1. a-SiO₂ with an OH site density of 4.1 sites/nm², tris(dimethylamino)silane adsorbed, 1.45 nm² cell: optB88-vdW//r2SCAN+rVV10 (remark: not checked against measurements; one patch of a glass that a learned potential made; the slab has a lower form) molecular adsorption energy (negative if bound) -1.51 eV